First-principles data

Compound, Space group, Case, Theory, Result
tetragonal ordered Sc0.5Ga0.5N, P4/mmm, -, MACE-MPA-0 (machine-learned potential), elastic stiffness coefficient c44 120.2 GPa
RuRh, R-3m, -, DFT-PBE, V/N 13.9 A^3/atom
VWO5, Pmma, -, DFT-PBE, E_form -2.10 eV per atom
trigonal CaLiP, P31m, "Mg replacing Li, substitution level 1/9", DFT (r2SCAN), cell length a 6.992 angstrom; unit-cell parameter c 4.158 angstrom; average bond length at the dopant site (12 nearest neighbors) 3.018 angstrom; relative change in mean atomic volume 0.521 %